Simulation summary

Formula	System	Theory	Remark	Result
a-In–Ga–Zn–O with cation ratio In:Ga:Zn = 3:1:2	O atom (bonded to 1 In, 1 Ga and 1 Zn; 3.23 Å from the defect) at an O vacancy (charge 0; the missing O was bonded to 1 In and 2 Zn; nearest metals Zn at 1.7 Å, Zn at 1.8 Å, In at 1.8 Å, In at 3.2 Å and Ga at 3.5 Å)	r²SCAN	such values missed their lab check; a learned potential made the glass; the sign means little, as η is near 1	¹⁷O quadrupolar coupling constant C_Q 5.42 MHz; η (EFG) 0.91
amorphous Ga-Zn oxide (Ga:Zn = 1:2)	O atom (bonded to 1 Ga and 3 Zn; 1.97 Å from the defect) at an O vacancy (charge +2; the missing O was bonded to 1 Ga and 3 Zn; nearest metals Ga at 2.1 Å, Zn at 2.3 Å, Zn at 2.4 Å, Zn at 2.5 Å and Zn at 3.2 Å)	HSE06 on r²SCAN geometries	such values missed their lab check; a learned potential made the glass	¹⁷O quadrupolar coupling constant C_Q -4.20 MHz
a-GaZnO (Ga:Zn = 5:1)	O atom (of a hydroxyl; neighbours Ga at 1.89 Å (which has 4 O), Ga at 1.92 Å (4 O); H at 0.972 Å; 0.97 Å from the defect) at interstitial H (charge +1; as a hydroxyl; nearest metals Ga at 2.4 Å, Ga at 2.5 Å, Ga at 2.9 Å, Ga at 3.1 Å and Zn at 3.3 Å)	r²SCAN	such values missed their lab check; a learned potential made the glass	¹⁷O quadrupolar coupling constant C_Q 7.18 MHz; η (EFG) 0.75
amorphous Ga2O3	O atom (bonded to 3 Ga; 3.10 Å from the defect) at interstitial H (charge +1; as a hydroxyl; nearest metals Ga at 2.4 Å, Ga at 2.4 Å, Ga at 2.8 Å, Ga at 3.0 Å and Ga at 3.3 Å)	LAK on r²SCAN geometries	such values missed their lab check; a learned potential made the glass	¹⁷O quadrupolar coupling constant C_Q 5.09 MHz
a-InGaO (In:Ga = 1:1)	O atom (bonded to 2 In and 1 Ga; 2.99 Å from the defect) at interstitial H (charge -1; as H on metal; nearest metals Ga at 1.5 Å, Ga at 1.7 Å, Ga at 2.9 Å, In at 3.0 Å and In at 3.3 Å)	r²SCAN	such values missed their lab check; a learned potential made the glass; usually not the lowest form at this charge	¹⁷O quadrupolar coupling constant C_Q 4.81 MHz; η (EFG) 0.41
a-GaZnO (Ga:Zn = 2:1)	O atom (bonded to 3 Ga; to 2 Ga and 1 Zn without the defect; 3.67 Å from the defect) at an O vacancy holding one H (charge -1; as H on metal; the missing O was bonded to 2 Ga and 2 Zn; nearest metals Ga at 1.8 Å, Zn at 2.1 Å, Zn at 2.1 Å, Ga at 2.4 Å and Ga at 3.3 Å)	LAK on r²SCAN geometries	such values missed their lab check; a learned potential made the glass; metals trap two of the electrons; includes a lasting rearrangement of the glass	¹⁷O quadrupolar coupling constant C_Q -3.39 MHz
a-InZnO (In:Zn = 5:1)	O atom (bonded to 4 In at 2.15 to 2.24 Å), quenched structure 4, no defects	LAK on r²SCAN geometries	such values missed their lab check; a learned potential made the glass	¹⁷O quadrupolar coupling constant C_Q 1.25 MHz
amorphous In-Ga-Zn oxide (In:Ga:Zn = 2:2:1)	O atom (bonded to 3 In; 3.22 Å from the defect) at interstitial H (charge +1; as a hydroxyl; nearest metals In at 2.7 Å, Zn at 2.9 Å, In at 3.0 Å, Zn at 3.0 Å and In at 3.0 Å)	HSE06 on r²SCAN geometries	such values missed their lab check; a learned potential made the glass; includes a lasting rearrangement of the glass	¹⁷O quadrupolar coupling constant C_Q 5.50 MHz
a-InZnO (In:Zn = 2:1)	O atom (bonded to 2 In and 2 Zn at 1.98 to 2.23 Å), quenched structure 6, no defects	LAK on r²SCAN geometries	such values missed their lab check; a learned potential made the glass	¹⁷O quadrupolar coupling constant C_Q 1.24 MHz
a-InGaO (In:Ga = 2:1)	O atom (bonded to 2 In and 1 Ga; 3.19 Å from the defect) at an O vacancy holding two H (charge +2; as one H on metal and a hydroxyl; the missing O was bonded to 2 In and 2 Ga; nearest metals Ga at 1.9 Å, In at 2.2 Å, In at 2.3 Å, Ga at 3.3 Å and Ga at 3.5 Å)	HSE06 on r²SCAN geometries	such values missed their lab check; a learned potential made the glass	¹⁷O quadrupolar coupling constant C_Q 4.08 MHz
a-InZnO (In:Zn = 1:1)	O atom (bonded to 1 In and 2 Zn at 1.93 to 2.07 Å), quenched structure 7, no defects	LAK on r²SCAN geometries	such values missed their lab check; a learned potential made the glass	¹⁷O quadrupolar coupling constant C_Q 4.90 MHz
amorphous Ga-Zn oxide (Ga:Zn = 1:5)	O atom (bonded to 1 Ga and 3 Zn; to 1 Ga and 2 Zn without the defect; 3.43 Å from the defect) at interstitial H (charge -1; as a hydroxyl; nearest metals Zn at 2.4 Å, Zn at 2.6 Å, Zn at 2.7 Å, Zn at 2.7 Å and Zn at 2.7 Å)	HSE06 on r²SCAN geometries	such values missed their lab check; a learned potential made the glass; metals trap two of the electrons, and in HSE06 such forms are almost never as stable as charge +1; includes a lasting rearrangement of the glass	¹⁷O quadrupolar coupling constant C_Q -3.53 MHz